First-principles data

crystal	symmetry	system	theory	remark	result
Cs2HgPo2	C2/m	+0.5% uniaxial strain along [001]	GGA-PBEsol	doubtful	static refractive index n(0) averaged over directions 2.454
CaSeO4	I41/amd	-	GGA-PBEsol	-	static refractive index n(0) averaged over directions 1.747; Δn (ne − no) 0.108
BaCdOPo	P63mc, #186	-	AM05	doubtful	static refractive index n(0) averaged over directions 3.043